Simulation summary

When kagome-staircase nickel orthovanadate is calculated with r2SCAN (remark: the magnetic order is undecided), the magnetic moment is 0.2 μB per atom.
We ran HSE06 on Al5O12Sc3 (space group Ia-3d, no. 230) and found that its magnetic moment is 0.0 μB per atom.
When Cu3NbO4 (space group I-42m) is calculated with r2SCAN, the magnetic moment is 0.0 μB per atom.
We ran r2SCAN on CLa (space group P-1, no. 2) and found that its magnetic moment is 0.0 μB per atom.